First-principles data

crystal; symmetry; case; method; remark; result; measured
ordered TiI2.5Br0.5; Amm2, No. 38; -; rev-vdW-DF2; -; mean atomic volume 33.8 Å³ per atom; -
BaFeGeO6; P312, No. 149; -; rSCAN; -; net magnetization 0.22 μB per atom; -
SnGe12Si; R3m, No. 160; at p = 4 GPa; HSE06; -; theoretical band gap Eg 0.38 eV; -
In2NSb; R3m, No. 160; -; PBEsol; -; mean atomic volume 23.5 Å³ per atom; -
Mg5SnSTeSe4; Cm, No. 8; -; PBEsol; -; theoretical direct band gap 1.580 eV; -
Sc2InS; R-3m; +3% uniaxial strain along [1-100]; r2SCAN; -; "mean density of states in a window of roughly ±0.2 eV centred on EF 0.484 states/eV per atom; mean magnitude of the group velocity on the Fermi surface 4.001 10⁵ m/s; strain energy per atom 5.348 meV per atom; uniaxial stress (tension positive) 2.720 GPa"; -
Li6PO5I; F-43m, No. 216; under biaxial strain of +2% in the (001) plane; HSE06; -; theoretical band gap Eg 6.71 eV; -
GeBiSbS4; -; sheet; LDA; doubtful; electron affinity χ 6.20 eV; -
HAlTeO5; C2/c, No. 15; -; HSE06+BSE; -; "binding energy of the first direct exciton 0.975 eV; n_BSE(589 nm) 1.885"; -
Ga2Al2NP3; Cm, No. 8; under biaxial strain of +2% in the (100) plane; DD-RSH-CAM; -; theoretical band gap Eg 1.24 eV; -
Sc2RePt3Si4; P-4m2, No. 115; -; MACE-MPA-0 (machine-learned potential); -; "c44 36.49 GPa; Poisson's ratio (Voigt–Reuss–Hill average) 0.390; longitudinal acoustic velocity (polycrystalline average) 4.803 km/s; vt (polycrystal) 2.036 km/s; θD^el 269.4 K"; -
AuIn3Sb2Te2; P-4m2; -; vdW-DF-C09; -; mean atomic volume 34.6 Å³ per atom; -
Cu7Ru; Fm-3m, No. 225; -; PBEsol; -; "crystallographic density Dx 9.635 g/cm³; mean nearest-neighbour (NN) spacing 2.553 Å; a 7.220 Å; avg. NN distance at the Ru site (12 neighbors) 2.553 Å"; -
Rb2CoF6; Fm-3m, No. 225; -1.2% uniaxial strain parallel to [001]; PBEsol; -; net magnetization 0.11 μB per atom; -
1T-TiS2; P-3m1; -; rev-vdW-DF2; -; ΔEf -1.47 eV per atom; formation enthalpy = -407.1 kJ/mol (A (low-temperature solid), 298 K)
Ba3Ta2O3S4; P63; -; LDA; -; mean atomic volume 21.8 Å³ per atom; -
Mn2PtPdNi2; P4/mmm, No. 123; at p = 6 GPa; LDA; -; net magnetization 1.18 μB per atom; -
rock-salt CsH; Fm-3m; -; WC; -; "Hill-averaged shear modulus GH 8.29 GPa; E_VRH 19.71 GPa; c11 26.84 GPa; c12 2.40 GPa; c44 6.36 GPa"; -
GeSi3C3Sn; P3m1, No. 156; -3% uniaxial strain parallel to [0001]; r2SCAN; -; "a 3.398 Å; c-axis length 22.09 Å; crystallographic density Dx 4.686 g/cm³; mean nearest-neighbour (NN) spacing 1.975 Å; shortest Sn nearest-neighbour distance 2.106 Å; distance from tin to the furthest atom in its first coordination sphere 2.172 Å"; -
TiNb2Ru4Al; R-3m, No. 166; under biaxial strain of -1% in the (0001) plane; PBEsol; -; "mean density of states in a window of roughly ±0.2 eV centred on EF 0.367 states/eV per atom; strain energy per atom 3.696 meV per atom; average of the two in-plane principal stresses (tension taken as positive) -4.240 GPa"; -
Y5Ga4; C2/m; -; PBEsol; -; mean density of states in a window of roughly ±0.2 eV centred on EF 0.740 states/eV per atom; -
OsIn3; P42/mnm, No. 136; -; HSE06; -; mean atomic volume 22.6 Å³ per atom; -
CaLaAlSn; Amm2, No. 38; -; r²SCAN+SOC; -; mean atomic volume 30.3 Å³ per atom; -
TaHf2S2Se4; Cm, No. 8; -; rVV10; -; theoretical band gap Eg 0.00 eV; -